First-principles data

According to DFT-r2SCAN, La2Pt2SiGe (#25) (superlattice with 2/2 periodicity) has a mean nearest-neighbour (NN) distance of silicon for a coordination number of 3 of 2.432 Å.